Computed values

hydroxylated monoclinic ZrO2 (-111) surface with a bridging OH density of 4.5 nm⁻², reaction [C5H7O2]* + MoO2Cl2 → Cl* + [C5H7O2]MoO2Cl* at a full inhibitor layer of acetylacetone (enol) (bound by Hacac + OH* → C5H7O2* + H2O; 3.0 per nm²), 1.33 nm² cell, gas at 10 Pa by transition-state theory on optB88-vdW//r2SCAN+rVV10 (remark: not checked against measurements; an unconfirmed saddle; the product can fall back, so it assumes a further step that takes 1 s; with estimated vibrations) -> log10 of the net rate per site in s⁻¹, ignoring competing reactions (250 °C) -10.9, log10 of the net rate per site in s⁻¹, ignoring competing reactions (400 °C) -11.7, log10 of the net rate per site in s⁻¹, ignoring competing reactions (550 °C) -12.2
wurtzite-structure Al0.67Sc0.33N with 12.5% of its cation sites occupied by B, stress-free, one quasi-random Al26Sc16B6N48 cell by PBEsol (remark: the same calculation in HSE06 missed its lab check) -> theoretical band gap (counting any defect levels) 2.19 eV
Ti adatom on free-standing 1H-MoS2 monolayer with a θ = 21.8° 5-7 tilt GB featuring Mo-Mo bonds, where it lands, in a periodic sheet of 120 atoms by HSE06+rVV10 on r2SCAN+rVV10 geometries (remark: the cell has a second, opposite boundary) -> highest filled level relative to the vacuum (on the atom's side) -5.67 eV, lowest empty level relative to the vacuum (on the atom's side) -4.92 eV
amorphous Si3N4 substrate (NH2 density 4.3/nm², NH density 4.3/nm²) after HF-eliminating chemisorption of the MoF6 precursor on N-H* to give N-MoF5*, H2 adsorbed, 1.16 nm² cell by r2SCAN+rVV10 (remark: one patch of a glass that a learned potential made; the precursor's own reaction is doubtful; the slab has a lower form) -> shortest distance from the molecule's H to the surface's Si 3.14 Å, net Bader charge of the adsorbed molecule 0.00 e
RhCl adsorbed on Rh(111) precovered with 6.0 CO per nm², 1.01 nm² cell by RPBE//rev-vdW-DF2 (remark: the same calculation in rev-vdW-DF2 missed its lab check on clean surfaces) -> formation energy (against Rh(s), HCl(g) and H2(g)) 0.67 eV, change in adsorption energy from the clean surface (positive if weaker) 0.14 eV
alpha-quartz SiO2, B_Si-Cu_i pair, in its lowest form at each charge by DD-r2SCAN (remark: the supercell may bias an open shell's anisotropy; not checked against measurements) -> slope of the formation energy with tensile biaxial strain in the (001) plane (charge +1, Fermi level at the valence band top) 16 meV/%, slope of the formation energy with tensile strain under uniaxial stress along [100] (charge +1, Fermi level at the valence band top, minimum over orientations) -17 meV/%, slope of the formation energy with tensile strain under uniaxial stress along [100] (charge +1, Fermi level at the valence band top, maximum over orientations) 28 meV/%
gas-phase dissociation Ga(CH2SiMe3)Cl2⁻ → GaCl2 + CH2SiMe3⁻ by ωB97M-V//ωB97X-D3(BJ) (remark: not checked against measurements) -> dissociation energy at 0 K 3.67 eV
wurtzite ZnO, Ru_Zn defect, in its lowest form at each charge by HSE06 (remark: not checked against measurements) -> transition level above valence band (+2/+1) 1.63 eV, pressure coefficient of the transition level's height above the valence band (+2/+1) -14 meV/GPa, pressure coefficient of the transition level's depth below the conduction band (+2/+1) 30 meV/GPa
P-4m2 phase of Si3Ge in which gallium substitutes for 4.17% of the silicon atoms (1.5×10²¹ dopants per cm³), ordered alloy, periodic array of neutral dopants, site beside 2 Si and 2 Ge, at the undoped r2SCAN lattice, site symmetry mm2, no spin-orbit coupling by r²SCAN (remark: not checked against measurements; another form is close in energy, and other methods may prefer it) -> Fermi level below the valence band edge 0.402 eV, Fermi level below the conduction band edge 0.863 eV
Si3Ge (P-4m2) with C on 4.17% of the Si sites (1.5×10²¹ cm⁻³), ordered alloy, periodic array of neutral dopants, site beside 4 Si, at the undoped r2SCAN lattice, site symmetry -42m, no spin-orbit coupling by HSE06 on r2SCAN geometries (remark: not checked against measurements; another form is close in energy, and other methods may prefer it) -> energy of the conduction valley at 0.33 of the way from Γ to Z relative to the band edge (undoped host) 0.180 eV, change on doping in the energy of the conduction valley at 0.33 of the way from Γ to Z relative to the band edge 0.069 eV
amorphous InGaZnO4, In atom (bonded to 5 O; to 6 O without the defect; 3.77 Å from the defect) at interstitial H (charge -1; as H on metal; nearest metals Zn at 1.6 Å, Ga at 1.8 Å, Ga at 2.7 Å, In at 3.1 Å and Ga at 3.3 Å) by HSE06 on r2SCAN geometries (remark: such values missed their lab check, which had only other elements; a learned potential made the glass; usually not the lowest form at this charge) -> quadrupole coupling C_Q of ¹¹⁵In 174 MHz
the reaction cyclo[C(CH2CH3)(O)CHCHCHCHCH]* + O* → cyclo[C(CH2CH3)(O)CCHCHCHCH]* + OH* on Mo(321) by harmonic transition-state theory on optB88-vdW//rev-vdW-DF2 (remark: the same calculation in rev-vdW-DF2 missed its lab check on barriers) -> log10 of the forward rate constant in s⁻¹ (200 °C, per site at unit coverages) -2.7, log10 of the forward rate constant in s⁻¹ (300 °C, per site at unit coverages) 0.0, log10 of the forward rate constant in s⁻¹ (400 °C, per site at unit coverages) 2.0, log10 of the backward rate constant in s⁻¹ (300 °C, per site at unit coverages) 4.7
Pca2_1 Hf0.5Zr0.5O2 (111) slab in vacuum (6 cation layers), polar axis c, Hf and Zr in alternate planes, bare by r2SCAN+rVV10 (remark: the same calculation in HSE06 missed its lab check; the k-mesh can miss a band edge) -> ionisation energy (from the bulk band edge, polarization's positive face) 6.15 eV, ionisation energy (from the bulk band edge, polarization's negative face) 8.45 eV
Si(100)(2×1) with H–Si–Si–H dimers after taking up 0.8 × 10¹⁴ HF/cm², recoil ejection of F from the surface, kick along the outward normal to the F atom, which has 1 F-Si bond to the surface and is outermost, 1.18 nm² cell at 0 K, one trajectory after a recoil of 7.33 eV by r2SCAN molecular dynamics -> force pulling the F back (at 6.47 fs) 3.70 eV/Å, force pulling the F back (at 13.98 fs) 3.20 eV/Å, force pulling the F back (at 22.8 fs) 2.31 eV/Å, force pulling the F back (at 33.3 fs) 1.27 eV/Å, force pulling the F back (at 45.3 fs) 0.71 eV/Å, force pulling the F back (at 60.3 fs) 0.31 eV/Å
wurtzite-structure GaN with 16.7% of its cation sites occupied by Y, (0001) film at +2% biaxial strain, one quasi-random Ga40Y8N48 cell, uniform polarization reversal through the layered hexagonal structure by r2SCAN+rVV10 -> spontaneous polarization (half the charge switched along c) 111.5 μC/cm², mean travel of the anions relative to the cations 1.139 Å, effective charge of an anion over its travel -3.06 e
rearranged fluorine-terminated β-Ga2O3(010) slab (terminal and bridging F) after HF adsorption at 5.8 molecules nm⁻², 1.37 nm² cell by r2SCAN+rVV10 (remark: a rebuilt layer, which a real surface needn't reach) -> number of broken back bonds in the cell 16